MgCu2SiSe4 (Pmn21), Rh substituting for Si, 1 in 4 / DFT-PBEsol (remark: doubtful: the moment doesn't fit the electron count, so bands are partly filled on this k-mesh) / M_tot per cell 0.780 μB / largest local magnetic moment (spin contribution) 0.280 μB
HfSn3S7Se (Cm), As_{S} (site 5 of 7), 1-in-14 replacement / DFT (LDA) / M_tot per cell 0.938 μB / largest local magnetic moment (spin contribution) 0.239 μB
KGeCl3 (P21/m), Sb_{Ge}, 1-in-6 replacement / DFT (r2SCAN) / M_tot per cell 1 μB / largest local magnetic moment (spin contribution) 0.233 μB
Bi4Ta2O11 (P-1), P_{O} (site 4 of 11), 1-in-22 replacement / DFT-PBEsol / M_tot per cell 1 μB / largest local magnetic moment (spin contribution) 0.408 μB
WAlO4 (C2/m), Br substituting for O (site 2 of 3), 1 in 24 / DFT (r2SCAN) (remark: doubtful: two programs disagree under PBEsol) / M_tot per cell 1 μB
InPO4 (I41/amd), V_{P}⁰, 36-atom supercell / DFT (r2SCAN) / M_tot per cell 1 μB / largest local magnetic moment (spin contribution) 0.677 μB
In4GaAlN6 (R3), C_{N} (next to 4 In), 1-in-12 replacement / vdW-DF-cx (remark: doubtful) / M_tot per cell 0.125 μB / largest local magnetic moment (spin contribution) 0.045 μB
Mg7ReC12 (Cm), far configuration / DFT (r2SCAN) (remark: doubtful: the moment doesn't fit the electron count, so bands are partly filled on this k-mesh) / M_tot per cell 1.333 μB / largest local magnetic moment (spin contribution) 0.424 μB